Computed values

At the HSE level, the (110) surface of MgPd2Sb (Fm-3m) (6.8 Å film) shows a D(E) averaged from about 0.2 eV below to about 0.2 eV above EF of 0.454 states/eV per atom.